Calculated properties

compound, symmetry, case, measured, functional, remark, theoretical band gap [eV]
Ga2HfO5, Cmcm, -, -, LDA, -, 3.43
FePdF6, R-3, -, -, LDA, -, 0.00
SrCoIn, Pnma, -, -, LDA, -, 0.00
VPO5, C2/c, -, -, HSE06, -, 2.42
MgScCuZn, P-43m, -, -, PBEsol, -, 0.00
Cr2GaC MAX phase, P63/mmc, +1% uniaxial strain along [0001], "unstrained Cr2GaC (Cr2AlC type, P63/mmc): band gap = 0 eV (a metal, no gap)", PBEsol+DMFT, -, 0.00
C5H4N2O2, P21/m, -, -, HSE06+D3(BJ), -, 4.35
KTlBa2Br6, R3, -, -, SCAN0, -, 6.15
Al2SiSe, I-42d, at 4 GPa, -, BEEF-vdW, -, 1.31
Mg2CdS2Te, Cmc21, +1.5% biaxial strain in the (001) plane, -, LDA, -, 1.96
Hf5Fe4Au, P4/mmm, on the lattice of Ti5Fe4Au, -, HSE06, -, 0.00
OsS2Br12, C2/m, on the lattice of OsSe2Br12, -, r2SCAN+rVV10, -, 0.43
PtCd4, Ccce, -, -, WC, -, 0.00
Ba4Al6O12Te, I-43m, -, -, HSE06, -, 3.74
CoNiSi4, Pmmn, +3% biaxial strain in the (100) plane, -, r2SCAN, -, 0.00
AsSb2Te4, R-3m, -, -, HSE06, -, 0.00
VAg5, P2/m, at 1.5 GPa, -, PBEsol+DMFT, -, 0.00
La3YLu2O9, P3m1, +1% uniaxial strain along [0001], -, HSE06, -, 5.35
Si2GeC3, Cm, Cm order with 36% unlike pairs, -, r2SCAN, -, 2.16
Pd3Ni3Ag2AuSn6, R3, -2% biaxial strain in the (10-10) plane, -, HSEsol, -, 0.00
Ba3HfMn2O9, P3m1, -, -, PBEsol, -, 1.41
BaCaBiBr, R-3m, -, -, PBEsol, -, 1.84
TiCr2NbO8, C222, at 6 GPa, -, HSE06, -, 0.00
Zr4ZnC2Bi, P-6m2, -, -, vdW-DF-cx, -, 0.00
KYIn2Cl6, R3, R3 order with 70% unlike pairs, -, HSE06, doubtful: it relaxed to a cell whose proportions differ from the given one's by over 8%, 4.59
Mo3Au, Pm-3n, -, -, HSE12s, -, 0.00
C7H3F2P, P21/m, -, -, AK13, -, 2.86
Ti2Ta5, R-3m, -1% uniaxial strain along [11-20], -, r2SCAN, -, 0.00
Ge5Te7, C2/m, -, -, r2SCAN, -, 0.00
CdZnO2, I-42d, -, -, WC, -, 0.00
NaAg3ZrSe2S2, Cmm2, -, -, r2SCAN0+SOC, -, 3.06
PrPtPdIn, P63mc, -, -, MS-PBEl, -, 0.00